Simulation summary

Within LAK on r2SCAN geometries, a Ga atom (with a share of the trapped electrons; neighbours O at 1.77, 1.89, 1.90 and 1.92 Å; nearest metal Ga at 2.70 Å; 2.16 Å from the defect) at an O vacancy (charge 0; the missing O was bonded to 1 In, 2 Ga and 1 Zn; nearest metals Ga at 1.6 Å, In at 2.1 Å, Ga at 2.2 Å, Zn at 2.5 Å and Ga at 2.9 Å) in low-density amorphous InGaZnO4 (4.75 g/cm³) (remark: such values missed their lab check; a learned potential made the glass) is found to have a NQCC C_Q for Ga-71 of -25.0 MHz and an electric field gradient asymmetry parameter of 0.73.